Simulation summary

r2SCAN+rVV10 predicts that the (001) surface plane of NbV3O10 in P-4m2, No. 115 has an IP of 7.79 eV.
r2SCAN meta-GGA gives Ag3Al2V3O12 in Ia-3d a ρ_calc of 5.21 g/cm³, an E_compound − E_competing phases of 34 meV per atom and a cohesive energy of 5.38 eV atom⁻¹.
r2SCAN meta-GGA predicts that TbHoIn2O6 in Pmc2_1, No. 26 has a formation enthalpy of -2.84 eV atom⁻¹.
r2SCAN meta-GGA predicts that BaLaScRuSiO3 in P4/nmm, No. 129 has a net magnetization of 0.00 μ_B/atom.
r2SCAN meta-GGA predicts that Th8Co5Si9 in Amm2 (remark: the magnetic order is undecided) has a net magnetization of 0.01 μ_B/atom.
r2SCAN meta-GGA predicts that the (210) surface plane of ThPaN2 in P4/mmm, No. 123 has a γ_surf of 1.73 J m-2.
r2SCAN+U gives Ba4Cu3O6(CO3) in R3m, No. 160 a net magnetization of 0.00 μ_B/atom.
r2SCAN meta-GGA predicts that KZr10O2N9 in R3m, No. 160 has a net magnetization of 0.00 μ_B/atom.
r2SCAN meta-GGA gives Sc2S3 in Fddd, No. 70 a ρ_calc of 2.89 g/cm³, an E_compound − E_competing phases of -126 meV per atom and a cohesive energy of 5.58 eV atom⁻¹. In the lab, it shows a density of 2.91 g/cm³ (orthorhombic, 298 K) and a cohesive energy of 5.71 eV per atom (heats of formation).
r2SCAN meta-GGA gives Cr2GeC MAX phase a net magnetization of 0.00 μ_B/atom.
r2SCAN meta-GGA predicts that the (001) surface of Cs2La2Ta3NbO14 in Cmm2 has a γ_surf of 0.27 J m-2.
HSE06 hybrid DFT gives AgZn2AlSe4 in I-42m, No. 121 a volume per atom of 23.9 Å3/atom.
r2SCAN meta-GGA predicts that V8PtSi7As8 in P-4m2 (remark: the magnetic order is undecided) has a maximum local moment m_max of 0.70 Bohr magnetons, a magnetisation μ0M of 0.11 T, an absolute DOS spin polarization at EF of 23 % and an energy gain of the FM state over the most stable alternative spin configuration of 6.7 meV per magnetic atom.
r2SCAN meta-GGA gives Hf16Ti6IrAsO48 in Cmmm, No. 65 a ρ_calc of 8.17 g/cm³, an E_compound − E_competing phases of 73 meV per atom and a cohesive energy of 7.23 eV atom⁻¹.
r2SCAN meta-GGA predicts that the (010) surface of La2Ru in Pnma has a γ_surf of 0.78 J m-2.
r2SCAN meta-GGA predicts that CdAl2SiP4 in Pmn2_1, No. 31 has a volume per atom of 20.9 Å3/atom.
HSE06 hybrid DFT gives AgZn6AlTe2S6 in Cm, No. 8 a calculated electronic band gap of 2.32 eV.
r2SCANh predicts that Cu2MoO4 in I4_1/amd, No. 141 has a calculated electronic band gap of 2.41 eV.
r2SCAN+rVV10 predicts that the (20-1) surface plane of ordered In0.2Ga0.8As in P2_1, No. 4 has a γ_surf of 0.71 J m-2.
HSE06 hybrid DFT gives Ba3CaMgSi2N6 in Cc a calculated Eg^dir of 2.97 eV and a calculated E_gap with SO coupling of 2.86 eV.
r2SCAN meta-GGA predicts that the (112) surface plane of CoScO3 in Pnma, No. 62 (NM calculation) has an IP of 5.89 eV.
r2SCAN meta-GGA gives the (001) surface plane of Ba3Cu2In2O5Se2 in I4/mmm, No. 139 (remark: may be polar) a γ_surf of 1.03 J m-2.
RPBE predicts that the (110) surface plane of Ta3Al2C in P4_132, No. 213 has a RPBE-calculated hydrogen adsorption energy ΔE_H* of -1.09 eV.
r2SCAN+U predicts that A-site-ordered perovskite SrCu3Ti4O12 has a volume per atom of 10.3 Å3/atom.